Calculated properties

crystal; symmetry; case; functional; remark; result
Ag2PtO3(010) surface; C2/m; -; DFT-r2SCAN; may be polar; γ_surf 0.75 J m⁻²
Sr10Mg5W3Mo2O30(001) surface; I4/m; -; DFT-r2SCAN; -; γ_surf 1.23 J m⁻²
PaRu3B; Pm-3m; (110) surface; DFT-r2SCAN; -; γ_surf 2.56 J m⁻²
Cs2KBiF6; Fm-3m; -; DFT-HSE06; -; computed E_g 6.32 eV